Simulation summary

Compound & Space group & Case & Theory & Remark & Result \\
\hline
interstitial O$_{2}$ in amorphous In-Ga-O (In:Ga = 2:1) & - & relative to O$_{2}$ gas with E$_{F}$ at the conduction band minimum, for a void-adjacent site whose q = 0 configuration is triplet O$_{2}$ with neither O metal-bound & HSE06 hybrid DFT & a learned potential made the glass; not checked against measurements, and a related check on crystals missed; without dispersion; one site in one model & formation energy (charge 0) 1.24 eV; formation energy (charge -1) 1.16 eV \\
beta-Si$_{3}$N$_{4}$ (0001) (clean surface) & - & intact adsorbed Hf(NMe2)4, coverage = 0.67/nm2 & r²SCAN on r²SCAN+rVV10 geometries & the surface is metastable, as it has a lower form; partly dissociated, with a bond stretched by over 18% & shift of the vacuum level by the adsorbate (relative to the adsorbate-free surface) -1.33 eV \\
AuI⁺ formation from gaseous AuI$_{2}$⁺ by neutral loss of I & - & - & ωB97M-V//ωB97X-D3(BJ) & not checked against measurements; a ground state's spin is unsure & dissociation energy at 0 K 1.93 eV \\
In-Ga-Zn oxide (amorphous, 1:1:2 metal atomic ratio) & - & O atom (of a hydroxyl; neighbours Ga at 1.88 Å (which has 4 O), Zn at 2.04 Å (4 O); H at 0.981 Å; 0.98 Å from the defect) at interstitial H (charge +1; as a hydroxyl; nearest metals Ga at 2.3 Å, Zn at 2.4 Å, Ga at 2.7 Å, Zn at 2.9 Å and Ga at 3.6 Å) & LAK ΔSCF on r²SCAN geometries & a learned potential made the glass; without the cell's charged background, about 0.2 eV higher per unit of positive charge & core-level O 1s binding-energy shift (relative to its element's mean in the defect-free film) 1.56 eV \\
a-TiO$_{2}$ (4.1 OH/nm²) & - & reaction O-H* + HfCpCl3 → O-Hf(C5H5)Cl2* + HCl (HfCpCl3 = trichloro(cyclopentadienyl)hafnium), surface cell area 1.46 nm² & r²SCAN+rVV10 & one patch of a glass that a learned potential made & Bader charge of the reacting H atom at the transition state 0.47 e; Bader charge of the reacting Hf atom at the transition state 2.44 e; Bader charge of the reacting Cl atom at the transition state -0.52 e \\
clean Ru(0001) compared with amorphous SiO$_{2}$ with an OH density of 4.1 nm⁻² & - & initial uptake of RuO4 after the inhibitor thiophene (100 Pa; a layer with a one-molecule gap in each cell wherever it stays), precursor pressure of 10 Pa & transition-state theory on optB88-vdW//r²SCAN+rVV10 (no better than guessing on published processes) & r2SCAN+rVV10 missed its lab check on sticking probabilities; first steps on ideal surfaces, not a film's selectivity; one patch of a glass that a learned potential made; the limits are for a further step that takes 1 s or no time; the slab has a lower form; this approach missed its lab check on selectivity; uptake on Ru(0001) may be too high & lower limit of log10 of the uptake rate on Ru(0001) over that on SiO2 (150 °C) 10.1; lower limit of log10 of the uptake rate on Ru(0001) over that on SiO2 (250 °C) 9.0; lower limit of log10 of the uptake rate on Ru(0001) over that on SiO2 (350 °C) 8.2; upper limit of log10 of the uptake rate on Ru(0001) over that on SiO2 (150 °C) 22.2; upper limit of log10 of the uptake rate on Ru(0001) over that on SiO2 (250 °C) 21.1; upper limit of log10 of the uptake rate on Ru(0001) over that on SiO2 (350 °C) 20.3 \\
antipolar o-phase of Hf$_{0.5}$Zr$_{0.5}$O$_{2}$ with space group P 2_1/b 2_1/c 2_1/a (Pbca) & - & polar-phase (001) in-plane lattice, ε$_{∥}$ = +1%, this phase in its lowest-energy epitaxial orientation, single quasirandom Hf$_{16}$Zr$_{16}$O$_{64}$ supercell & DFT-LDA & not checked against measurements & shortest edge of the pseudocubic cell 4.930 Å; middle edge of the pseudocubic cell 5.047 Å; longest edge of the pseudocubic cell 5.250 Å \\
monoclinic HfO$_{2}$ & P2$_{1}$/c, no. 14 & O interstitial, total spin moment of 1 μB in the +1 charge state and 0 μB in the 0 charge state & HISS & this method missed its lab check & transition level above valence band (+1/0) 1.34 eV; transition level below conduction band (+1/0) 5.23 eV \\